Computed values

[r2SCAN+rVV10] the coincidence interface of Mo(110) with bcc Ta(110), matched at 9:8 surface cells, rotated by 19.5°, Ta strained by 1.1% and 1.1% (remark: not checked against measurements; an idealized interface; a lower structure may exist; an atom of the conductor has entered the other material): Wcl inside Mo (interfacial Mo layer stays attached) = 6.71 J/m2
[RPBE] the coincidence interface of Mo(110) with Ti(0001), matched at 15:14 surface cells, rotated by 0.4°, Ti strained by 1.4% and -0.6% (remark: not checked against measurements; an idealized interface; the partner has distorted): Wcl inside Mo (interfacial Mo layer stays attached) = 5.01 J/m2
[RPBE] coincidence interface of Mo(110) with N-terminated TiN(111), 14:13 surface unit cells, twist angle 0.8°, in-plane strain in TiN of 0.2% and -2.7% (remark: not checked against measurements; an idealized interface): Wcl inside Mo (interfacial Mo layer stays attached) = 5.08 J/m2
[r2SCAN+rVV10] the coincidence interface of Mo(110) with N-terminated wurtzite AlN(000-1), matched at 6:5 surface cells, rotated by 19.5°, AlN strained by 1.4% and -0.6% (remark: not checked against measurements; an idealized interface): Wcl inside Mo (interfacial Mo layer stays attached) = 6.20 J/m2